Simulation summary

crystal  space group  system  theory  remark  result
α-quartz silica  -  carbon-aluminum pair (C(Si)–Al(Si)), charge -1, atom: O with 1 C at 1.32 Å and 1 Al at 1.77 Å, 1.3 Å from the defect  DFT-r2SCAN  -  net Bader charge on O in the ground state -1.39 e; shift in the QTAIM atomic charge of O from its value in the defect-free crystal 0.23 e
Si(111), with one CH3 on each top Si atom  -  recoil ejection of Si(CH3) from the surface, single 8.971 eV recoil event, entire Si(CH3) fragment knocked perpendicularly away from the surface, initially held by 3 Si–Si bonds with its Si atom 2.30 Å lower than the highest atom, lateral cell area 1.15 nm², 0 K  r2SCAN molecular dynamics  -  Si(CH3) center-of-mass kinetic energy along the surface normal at 8.43 fs 8.00 eV; Si(CH3) center-of-mass kinetic energy along the surface normal at 17.26 fs 5.87 eV; Si(CH3) center-of-mass kinetic energy along the surface normal at 29.26 fs 3.29 eV; Si(CH3) center-of-mass kinetic energy along the surface normal at 44.26 fs 1.62 eV; Si(CH3) center-of-mass kinetic energy along the surface normal at 65.26 fs 0.94 eV; Si(CH3) center-of-mass kinetic energy along the surface normal at 90.76 fs 0.72 eV
low-density non-crystalline InGaZnO4 (mass density 5.53 g/cm³)  -  Ga atom (neighbours O at 1.84, 1.86, 1.86 and 1.87 Å; nearest metal In at 3.01 Å; 2.39 Å from the defect) at interstitial H (charge +1; as a hydroxyl; nearest metals Ga at 2.4 Å, Ga at 2.5 Å, In at 2.7 Å, Ga at 2.8 Å and In at 3.5 Å)  LAK ΔSCF on r2SCAN geometries  not checked against measurements; a learned potential made the glass; without the cell's charged background, about 0.2 eV higher per unit of positive charge  E_B(Ga 2p) − ⟨E_B(Ga 2p, defect-free film)⟩ 0.41 eV
clean Ru(0001) surface  -  tetrakis(ethylmethylamido)hafnium adsorbed on a full inhibitor layer of (dimethylamino)trimethylsilane (bound by SiMe3(NMe2) → SiC5H14N* + ½ H2; 1.9 per nm²), slab cell with a surface area of 1.57 nm²  r2SCAN+rVV10  not checked against measurements  adsorption energy for molecular (undissociated) adsorption, negative if favourable -0.71 eV
monoclinic hafnia  P21/c, #14  boron incorporated on the oxygen sublattice (B(O)), Wyckoff position 4e, coordinated by 3 Hf and 1 O at an average distance of 2.19 Å  r2SCAN with HSE06 band edges  the host's gap may be too narrow  E(+1/+3) - E_VBM 3.54 eV; E_CBM - E(+1/+3) 2.15 eV
α-aluminum oxide  R-3c, #167  fluorine incorporated on the oxygen sublattice (F(O)), charge state -1, off-site F (interstitial–vacancy-like), free-carrier scattering neglected, defect concentration 1×10²⁰ cm⁻³, directionally averaged  HSE06 (partly with r2SCAN force constants) + T-matrix and Boltzmann transport  the same calculation in r2SCAN missed its lab check on dopants that give free carriers; the defect's scattering is probably a little low  κ_L at 200 K 37.5 W/m-K; κ_L at 400 K 19.3 W/m-K; κ_L at 600 K 13.6 W/m-K
amorphous ternary oxide containing indium and zinc in a mole ratio of 1 to 3  -  O atom (bonded to 2 In and 2 Zn; 3.69 Å from the defect) at interstitial H (charge -1; as a hydroxyl; nearest metals Zn at 2.4 Å, Zn at 2.5 Å, Zn at 2.6 Å, Zn at 2.6 Å and Zn at 2.7 Å)  LAK on r2SCAN geometries  such values missed their lab check; a learned potential made the glass; it may ionize in a larger cell; metals trap two of the electrons, and in HSE06 such forms are almost never as stable as charge +1; the sign means little, as η is near 1  oxygen-17 quadrupolar coupling C_Q 1.50 MHz
Mo  Im-3m  kink in the step along [1-11] on the (110) surface, unreconstructed, from the vicinal (13 11 -4) surface with kinks 9.0 Å apart and terraces 9.2 Å wide, for the Mo atom with 7 neighbours within 3.25 Å  DFT-PBEsol  -  outward displacement from the bulk position normal to the vicinal surface -0.24 angstrom; average bond length change relative to bulk -4.5 %; centre of the occupied d band (ε_d − E_F) -2.11 eV